Sr3Ga3Ge2TaO14 [P321], Si_Ga, 1/6 substitution by HSE -> calculated largest eigenvalue gap in the neighborhood of the Fermi level 5.171 eV, calculated HOMO-LUMO energy gap ΔE_HL 0.000 eV
Pd5Ag4 [I4/mmm], (100) surface, d_slab = 16.8 Å by GGA-PBEsol -> E_surf 1.7 J m-2
PtCu6 [R-3] by N12 (remark: doubtful: it includes the strain energy of another functional's geometry) -> formation enthalpy -0.1 eV atom⁻¹
Cd2Zn3Se2Te3 [Cm] by N12-SX -> calculated VBM–CBM gap 1.8 eV
Pd4AuIn [C2/m], (010) surface, d_slab = 3.9 Å by MVS -> average DOS within approximately ±0.2 eV of the Fermi level 0.662 states/eV per atom
Y2NiZnO6 [R-3], (11-20) surface, d_slab = 10.9 Å by LDA -> calculated direct band gap 0.495 eV
BaNi3 [R-3m], (11-20) surface, d_slab = 8.1 Å by LDA -> work function 2.5 eV
MoGaO4 [I41md] by HSE03 -> total magnetic moment per atom 0.2 μ_B/atom
Ta2CrMn3 [R-3m], V substituting for Ta, 1 in 8 by optPBE-vdW -> average DOS within approximately ±0.4 eV of the Fermi level 1.252 states/eV per atom, spin polarization near the Fermi level 10.51 %, net μ_spin per cell 12.1 μ_B, largest single-site spin moment (m_max) 1.178 μ_B
Mg2Ir2Al [Immm] by PET-MAD-S 1.6 (machine-learned potential) -> polycrystalline shear modulus in the Voigt-Reuss-Hill approximation 49.82 GPa, VRH Young's modulus 130.2 GPa, Poisson's ratio (Voigt–Reuss–Hill average) 0.306, longitudinal sound speed in the polycrystalline material 4.442 km/s, S-wave velocity of the polycrystalline material 2.347 km/s, elastic Debye temperature θ_D 304.5 K
BaNi3P2 [C2/m], (100) surface, 13.2 Å film by HSE -> calculated VBM–CBM gap 0.0 eV
K4AgAuP2 [C2/m], Vac_Ag^{0}, supercell size: 32 atoms, reference: pure elements by GGA-PBEsol -> E_form 1.3 eV
Nb6VPd [I4/mmm] by r²SCAN -> average DOS within approximately ±0.4 eV of the Fermi level 0.996 states/eV per atom
Sc2PdCu2 [P4/mbm], (100) surface, d_slab = 13.7 Å by BEEF-vdW -> work function 3.3 eV
RuRhAl2 [Fm-3m], Ni_Rh, 1/8 substitution by AM05 (remark: doubtful) -> average DOS within approximately ±0.4 eV of the Fermi level 0.358 states/eV per atom
Cd3SnTe4 [Pm-3m] by MACE-MPA-0 (machine-learned potential) -> S-wave velocity of the polycrystalline material 1.727 km/s, elastic Debye temperature θ_D 185.3 K
Cu2HfSe3 [P21/m] by optB88-vdW -> calculated VBM–CBM gap 0.5 eV
potassium chromium disulfide [R3m], O_i^{0}, cell size N_atoms = 28 by HSE -> calculated largest eigenvalue gap in the neighborhood of the Fermi level 2.469 eV, calculated HOMO-LUMO energy gap ΔE_HL 2.469 eV, net μ_spin per cell 21 μ_B, largest single-site spin moment (m_max) 3.037 μ_B
Hf3ZrN3 [R3m], As_N (site 3 of 3), 1/12 substitution by r²SCAN+rVV10 -> average DOS within approximately ±0.4 eV of the Fermi level 0.404 states/eV per atom
Sc4NS [C2/m], (010) surface, 8.4 Å film by r²SCAN -> work function 3.1 eV
ZrGa2-type TiAl2, Sb_Ti, 1/12 substitution by r²SCAN -> a-axis lattice constant 3.950 Å, b lattice parameter 12.17 Å, c-axis lattice parameter 4.003 Å, average distance from the dopant site to its 12 nearest neighbors 2.886 Å, change in cell volume per atom 2.000 %
AgZn2GaS4 [I-42m], (100) surface, d_slab = 13.7 Å by PET-MAD-S 1.6 (machine-learned potential) -> E_surf 0.8 J m-2
β-silver gallium oxide, Cd_Ga, 1/8 substitution by AM05 (remark: doubtful: it includes the strain energy of another functional's geometry) -> substitutional energy 3.3 eV
CdHg7S4Se4 [Pm], Ag_Hg (site 4 of 7), 1/14 substitution by optPBE-vdW -> calculated HOMO-LUMO energy gap ΔE_HL 0.000 eV